We ran PBEsol on InAl₂GaPAs₃ in Pm ((001) biaxial strain, ε = +1%) and found that its energy difference ΔE with respect to the unstrained lattice is 1.747 meV atom⁻¹. When fcc Ni (-0.8% [001] uniaxial strain) is calculated with MACE-MPA-0 (machine-learned potential), the energy difference ΔE with respect to the unstrained lattice is 0.337 meV atom⁻¹ and the uniaxial normal stress (compression negative) is -1.213 GPa. We ran PET-OMAD-S (machine-learned potential) on VMo₂TaC₄ in R3m ((101̄0) biaxial strain, ε = -1.5%) and found that its energy difference ΔE with respect to the unstrained lattice is 7.522 meV atom⁻¹ and its direction-averaged in-plane stress σ_ip (positive for tension) is -8.111 GPa. We ran PET-OMat-S (machine-learned potential) on AgCrS₂ in R3m (-1% [0001] uniaxial strain) and found that its energy difference ΔE with respect to the unstrained lattice is 0.679 meV atom⁻¹ and its uniaxial normal stress (compression negative) is -1.158 GPa. When Ba2TiTaO6 in P4/mmm (+1.6% uniaxial strain along [001]) is calculated with PET-OMat-S (machine-learned potential), the energy difference ΔE with respect to the unstrained lattice is 2.143 meV atom⁻¹ and the uniaxial normal stress (compression negative) is 3.086 GPa. When diopside (CaMgSi₂O₆) in C2/c ((001) biaxial strain, ε = -2%) is calculated with MACE-MPA-0+D3(BJ) (machine-learned potential), the energy difference ΔE with respect to the unstrained lattice is 7.137 meV atom⁻¹ and the direction-averaged in-plane stress σ_ip (positive for tension) is -5.422 GPa. When Ti2SSe2Te in P3m1 (+1.5% biaxial strain in the (0001) plane) is calculated with rev-vdW-DF2, the energy difference ΔE with respect to the unstrained lattice is 3.736 meV atom⁻¹ and the direction-averaged in-plane stress σ_ip (positive for tension) is 1.780 GPa. When HfSnSSe3 in P3m1 (+1.5% biaxial strain in the (0001) plane) is calculated with PBE+D3(BJ), the energy difference ΔE with respect to the unstrained lattice is 4.471 meV atom⁻¹ and the direction-averaged in-plane stress σ_ip (positive for tension) is 1.967 GPa. When LaB₆ in Pm3̄m ([110], [001] shear strain component = +4.5%) is calculated with PET-OMat-S (machine-learned potential), the energy difference ΔE with respect to the unstrained lattice is 5.109 meV atom⁻¹ and the shear component of the stress tensor is 3.680 GPa. When ScTaO₄ in Pnc2 (+1.6% [001] uniaxial strain) is calculated with PBE, the energy difference ΔE with respect to the unstrained lattice is 1.571 meV atom⁻¹ and the uniaxial normal stress (compression negative) is 2.627 GPa. We ran PET-MAD-S 1.6 (machine-learned potential) on ordered Si₂.₅Ge₀.₅N₄ in Cc (-2.4% strain along the [100] axis, no transverse cell relaxation) and found that its energy difference ΔE with respect to the unstrained lattice is 7.601 meV atom⁻¹ and its uniaxial normal stress (compression negative) is -9.550 GPa. When WO3 in Pm-3m (-0.75% biaxial strain in the (001) plane) is calculated with PBE, the energy difference ΔE with respect to the unstrained lattice is 3.392 meV atom⁻¹ and the direction-averaged in-plane stress σ_ip (positive for tension) is -5.059 GPa. We ran PET-OMat-S (machine-learned potential) on MnTe in Cmc2₁ (+1.5% [010] uniaxial strain) (remark: doubtful) and found that its energy difference ΔE with respect to the unstrained lattice is 0.717 meV atom⁻¹ and its uniaxial normal stress (compression negative) is 0.439 GPa. When Ag₃CuIn₄ in Pmm2 ((001) biaxial strain, ε = -0.75%) is calculated with PET-OMat-S (machine-learned potential), the energy difference ΔE with respect to the unstrained lattice is 0.576 meV atom⁻¹ and the direction-averaged in-plane stress σ_ip (positive for tension) is -0.568 GPa. When monoclinic AlNbO₄ ((100) biaxial strain, ε = +4.5%) is calculated with PET-OMAD-S (machine-learned potential), the energy difference ΔE with respect to the unstrained lattice is 43.26 meV atom⁻¹ and the direction-averaged in-plane stress σ_ip (positive for tension) is 12.21 GPa. When TiSi2O6 in C2 (-3.6% uniaxial strain along [010], other dimensions held) is calculated with MACE-MPA-0 (machine-learned potential), the energy difference ΔE with respect to the unstrained lattice is 4.460 meV atom⁻¹ and the uniaxial normal stress (compression negative) is -2.664 GPa. When HfZrGe₂O₈ in I4̄m2 ((001) biaxial strain, ε = -1.5%) is calculated with PBEsol, the energy difference ΔE with respect to the unstrained lattice is 6.520 meV atom⁻¹ and the direction-averaged in-plane stress σ_ip (positive for tension) is -5.786 GPa. When InAl₂As₃ in C222 (+0.8% [010] uniaxial strain) is calculated with MACE-MPA-0+D3(BJ) (machine-learned potential), the energy difference ΔE with respect to the unstrained lattice is 0.204 meV atom⁻¹ and the uniaxial normal stress (compression negative) is 0.337 GPa. When tetragonal K2SnCl6 in P4/mnc (-1.5% uniaxial strain along [001]) is calculated with r²SCAN, the energy difference ΔE with respect to the unstrained lattice is 0.355 meV atom⁻¹ and the uniaxial normal stress (compression negative) is -0.214 GPa. When rock-salt SiC in Fm-3m (+2.4% uniaxial strain along [111]) is calculated with PET-OMat-S (machine-learned potential), the energy difference ΔE with respect to the unstrained lattice is 11.19 meV atom⁻¹ and the uniaxial normal stress (compression negative) is 16.79 GPa. We ran Stillinger-Weber (force field) on zinc-blende CdS in F-43m (-1.5% biaxial strain in the (110) plane) and found that its energy difference ΔE with respect to the unstrained lattice is 4.764 meV atom⁻¹ and its direction-averaged in-plane stress σ_ip (positive for tension) is -2.080 GPa. We ran rigid-ion Morse (force field) on Sn₂GeSiO₈ in Cmmm (+1.5% strain along the [010] axis, no transverse cell relaxation) and found that its energy difference ΔE with respect to the unstrained lattice is 3.511 meV atom⁻¹ and its uniaxial normal stress (compression negative) is 7.076 GPa. We ran optB88-vdW on Mg2CdO3 in Immm (-1.5% biaxial strain in the (001) plane) and found that its energy difference ΔE with respect to the unstrained lattice is 4.998 meV atom⁻¹ and its direction-averaged in-plane stress σ_ip (positive for tension) is -4.687 GPa. We ran EAM (force field) on WPb₂ in P6₂22 ((0001) biaxial strain, ε = -1%) and found that its energy difference ΔE with respect to the unstrained lattice is 3.096 meV atom⁻¹ and its direction-averaged in-plane stress σ_ip (positive for tension) is -1.948 GPa. When GeSi2N4 in Cc (-2.4% uniaxial strain along [010]) is calculated with PBE, the energy difference ΔE with respect to the unstrained lattice is 6.499 meV atom⁻¹ and the uniaxial normal stress (compression negative) is -8.145 GPa. When CrTi2TaC4 in Cmmm (-1% uniaxial strain along [001]) is calculated with MACE-MPA-0 (machine-learned potential), the energy difference ΔE with respect to the unstrained lattice is 1.403 meV atom⁻¹ and the uniaxial normal stress (compression negative) is -4.549 GPa. We ran MACE-MPA-0 (machine-learned potential) on Li2Fe2PAs in P4mm (+3% biaxial strain in the (110) plane, other dimensions held) and found that its energy difference ΔE with respect to the unstrained lattice is 10.73 meV atom⁻¹ and its direction-averaged in-plane stress σ_ip (positive for tension) is 3.728 GPa. We ran PET-OMat-S (machine-learned potential) on VO₂(B) in C2/m ([010], [001] shear strain component = +3.6%) and found that its energy difference ΔE with respect to the unstrained lattice is 1.996 meV atom⁻¹ and its shear component of the stress tensor is 1.711 GPa. We ran PET-OMat-S (machine-learned potential) on ScInAl₂N₄ in P2/m ((001) biaxial strain, ε = -1%) and found that its energy difference ΔE with respect to the unstrained lattice is 3.236 meV atom⁻¹ and its direction-averaged in-plane stress σ_ip (positive for tension) is -5.173 GPa. When ZrWTi₂N₄ in P3̄m1 ([11̄00], [112̄0] shear strain component = +4.5%) is calculated with SevenNet-l3i5 (machine-learned potential), the energy difference ΔE with respect to the unstrained lattice is 7.541 meV atom⁻¹ and the shear component of the stress tensor is 4.943 GPa. We ran PBEsol on ordered Sc₀.₅In₀.₅N in R3̄m ((0001) biaxial strain, ε = +2.4%) (remark: doubtful) and found that its energy difference ΔE with respect to the unstrained lattice is 17.48 meV atom⁻¹. We ran PET-OMat-S (machine-learned potential) on a two-dimensional crystal of InAl₂GaSe₆ (in-plane ε_xx = ε_yy = +2.4%) and found that its energy difference ΔE with respect to the unstrained lattice is 9.204 meV atom⁻¹ and its average in-plane stress σ_2D (+ tensile, − compressive) is 2.071 N/m.